DFT results

| Formula | System | Functional | Remark | Result |
|---|---|---|---|---|
| clean W(110) | ordered monolayer of the carboxylic acid C3H6O2 (R-COOH → RCOO* + ½ H2, R = ethyl), 4.04 molecules/nm², 2 per cell | BEEF-vdW on rev-vdW-DF2 geometries | this kind of calculation missed its lab check; such changes were mostly too negative | work-function modification Δϕ due to the coating -1.81 eV |
| clean Cu(111) | ordered monolayer of the carboxylic acid C5H10O2 (R-COOH → RCOO* + ½ H2, R = butyl), 5.21 molecules/nm², 2 per cell | r2SCAN+rVV10 on rev-vdW-DF2 geometries | this kind of calculation missed its lab check; such changes were mostly too negative | work-function modification Δϕ due to the coating -1.11 eV |
| pristine (0001) face of the α polymorph of Al2O3 | ordered monolayer of the phosphonic acid C6H6F9O3P (R-PO(OH)2 → RPO3H* + H*, R = 1H,1H,2H,2H-perfluorohexyl, H* on a surface anion), 2.56 molecules/nm², 1 per cell | r2SCAN+rVV10 on rev-vdW-DF2 geometries | this kind of calculation missed its lab check; such changes were mostly too negative; protons moved, so the layer isn't quite the equation's product; includes a rearrangement of the surface | ΔWF upon coating (vacuum-level offset, band bending not included) 0.56 eV |
| clean monoclinic HfO2(001) | ordered monolayer of the sulfonic acid C8H18O3S (R-SO3H → RSO3* + H*, R = octyl, H* on a surface anion), 2.53 molecules/nm², 2 per cell | optB88-vdW on rev-vdW-DF2 geometries | this kind of calculation missed its lab check; such changes were mostly too negative; includes a rearrangement of the surface | ΔWF upon coating (vacuum-level offset, band bending not included) -1.32 eV |
| bare Mo(110) | ordered monolayer of the phosphonic acid C2H7O3P (R-PO(OH)2 → RPO3H* + ½ H2, R = ethyl), 4.09 molecules per nm², 2 per cell | r2SCAN+rVV10 on rev-vdW-DF2 geometries | this kind of calculation missed its lab check; such changes were mostly too negative | work-function modification Δϕ due to the coating -2.69 eV |
| clean Ru(0001) | ordered monolayer of the phosphonic acid C2H7O3P (R-PO(OH)2 → RPO3H* + ½ H2, R = ethyl), 3.97 molecules/nm², 1 per cell | rev-vdW-DF2 | this kind of calculation missed its lab check; such changes were mostly too negative | work-function modification Δϕ due to the coating -2.58 eV |
| clean anatase TiO2(101) surface | ordered monolayer of the thiol C8H18S (R-SH → RS* + H*, R = octyl, H* on a surface anion), 2.58 molecules/nm², 1 per cell | optB88-vdW on rev-vdW-DF2 geometries | this kind of calculation missed its lab check; such changes were mostly too negative; protons moved, so the layer isn't quite the equation's product | ΔWF upon coating (vacuum-level offset, band bending not included) -1.30 eV |